Calculated properties

Sc2Ge2Te5 (space group Cm), (010) facet, 11.7 Å film by r2SCAN meta-GGA → IP 5.1 eV
LiSbF6 (space group R-3) by r2SCAN+D3(BJ)-ATM+SOC → formation energy from the elements -2.8 eV/atom
Sr2HfAlO6 (space group Fm-3m), neutral V_Hf, 40-atom cell, from the pure elements by r2SCAN-L (remark: doubtful: it includes the strain energy of another functional's geometry) → defect formation energy 17.1 eV
ScHf3C2S2 (space group P3m1) by MACE-MPA-0 (machine-learned potential) → frequency of the lowest Γ-point optical mode (negative values denote imaginary frequencies) 64.12 cm^-1
TaMoS2Se2 (space group P3m1), neutral Mo_i, 36-atom cell, from the pure elements by PET-MAD-S 1.6 (machine-learned potential) (remark: doubtful: it includes the strain energy of another functional's geometry) → defect formation energy 2.6 eV
Ba4Ni (space group Fdd2), neutral O_i, 30-atom cell, Ni-rich by optPBE-vdW (remark: doubtful: it includes the strain energy of another functional's geometry) → defect formation energy -4.2 eV
Ba4SrAu2O8 (space group I4/mmm) by r2SCAN meta-GGA → volume per atom 17 Å³/atom
Ta2NbN3 (space group P63/mmc), neutral O interstitial, 48-atom cell, from the pure elements by r2SCAN meta-GGA → defect formation energy 1.9 eV
KCuF3 (space group Pm-3m), neutral Cu vacancy, 40-atom cell by HSE06 hybrid DFT → average DOS within approximately ±0.4 eV of the Fermi level 0.231 states/eV per atom
In3GaAl2Sb6 (space group P2), Hg substituting for In (site 1 of 2), 1 in 6 by HSE06 hybrid DFT (remark: doubtful: it includes the strain energy of another functional's geometry) → substitution energy E_sub 1.1 eV
Zr3Au3Cu2 (space group P-62m), (10-10) facet, 17.8 Å film by GGA-PBEsol → surface energy per unit area 1.8 J m-2
Nb4VGa3 (space group I4/mcm), (101) surface, 11.1 Å film by GGA-PBEsol → workfunction 4.1 eV
V3GaN (space group Cmcm) by mBEEF → average DOS within approximately ±0.4 eV of the Fermi level 0.721 states/eV per atom
BeAg2SnS4 (space group I-42m) by GGA-PBEsol → G_VRH 22.41 GPa, Young's modulus (Voigt–Reuss–Hill average) 60.76 GPa, elastic constant C11 82.87 GPa, elastic constant C12 60.68 GPa, elastic constant C13 61.23 GPa
RhAsP (space group P21/c) by r2SCAN meta-GGA → formation energy from the elements -0.7 eV/atom
Ba3MnNb2O9 (space group P-3m1), neutral O vacancy (next to 2 Nb), 30-atom cell by HSE06 hybrid DFT (remark: doubtful: the moment doesn't fit the electron count, so bands are partly filled on this k-mesh) → computed largest gap near EF 0.640 eV, computed energy gap between occupied and unoccupied states 0.000 eV, net magnetic moment of the simulation cell (spin only) 8.5 μB, maximum local spin moment 4.513 μB
Ba2Au4Zn3Ga (space group P-4m2), neutral Au_Zn (5-fold site), 30-atom cell, from the pure elements by rev-vdW-DF2 (remark: doubtful: it includes the strain energy of another functional's geometry) → defect formation energy 0.1 eV
LaIrGa3 (space group I4mm) by r2SCAN meta-GGA → average DOS within approximately ±0.2 eV of the Fermi level 0.550 states/eV per atom
Ti5WZn2 (space group I4/mmm), (100) facet, 6.8 Å film by GGA-PBEsol → surface energy per unit area 2.1 J m-2
Li2O (space group Pnma), Si_Li (4-fold site), 1 in 32 by GGA-PBEsol → substitution energy E_sub 4.0 eV
PbSn3Se4 (space group Cmmm) by SG4 → G_VRH 30.70 GPa, Young's modulus (Voigt–Reuss–Hill average) 77.88 GPa, VRH Poisson's ratio 0.269, vL (polycrystal) 3.753 km/s, S-wave velocity of the polycrystalline material 2.111 km/s, θD from elastic constants 234.6 K
Ge2Si2C (space group Cm), (010) surface, 5.4 Å film by HSE06 hybrid DFT → computed band gap 0.0 eV
L12 Sc3In, Sn_In, 1 in 8 by TPSS (remark: doubtful: it includes the strain energy of another functional's geometry) → substitution energy E_sub -0.7 eV
IrRh2 (space group I41/amd), (001) facet, 22.8 Å film by GGA-PBEsol → workfunction 5.4 eV
V3Fe2 (space group P4/mmm), (110) surface, 8.1 Å film by r2SCAN+rVV10 (remark: doubtful) → net spin moment 0.2 μB/atom
YInSe3 (space group R3c), (11-20) surface, 3.5 Å film by GGA-PBEsol → electron affinity (EA) 3.9 eV
CrIr2Rh (space group I4/mmm), (100) surface, 5.7 Å film by GGA-PBEsol → average nearest-neighbor distance ⟨dNN⟩ 2.592 angstrom, separation of the film's two opposite outermost atomic planes 3.667 angstrom, min. internuclear distance 2.568 angstrom
SrCuO2, (100) film, about 9 Å thick by r2SCAN meta-GGA → average DOS within approximately ±0.2 eV of the Fermi level 0.262 states/eV per atom
Au4Cu4Sn (space group I4/m) by GGA-PBEsol → bulk modulus B 136 GPa
Hf3Ni2Zn9 (space group Immm), (010) facet, 9.1 Å film by vdW-DF → average DOS within approximately ±0.2 eV of the Fermi level 0.622 states/eV per atom
Cd3HgSe4 (space group Pmn21) by PET-MAD-S 1.6 (machine-learned potential) → volume per atom 29 Å³/atom
Ta3V3N10 (space group Amm2) by r2SCAN meta-GGA (remark: doubtful) → electron band mass 0.86 m0